Calculated properties

RPBE on r²SCAN geometries predicts that Nb dissolved in NiAl [Pm-3m, #221] (element-rich limits at μ_i = μ_i(pure element) or where a vacancy formation energy reaches zero, other compounds neglected) (remark: the same calculation in r2SCAN missed its lab check; this route is in doubt) has a Ni-rich equilibrium activation enthalpy of diffusion via V_Ni, with its most stable site as the zero of energy of 5.57 eV, an activation energy for Al-vacancy-mediated diffusion at equilibrium under Ni-rich conditions, referenced to the most stable site of 2.30 eV, an activation energy for Ni-vacancy-mediated diffusion at equilibrium under Al-rich conditions, referenced to the most stable site of 2.45 eV and an Al-rich equilibrium activation enthalpy of diffusion via V_Al, with its most stable site as the zero of energy of 3.34 eV.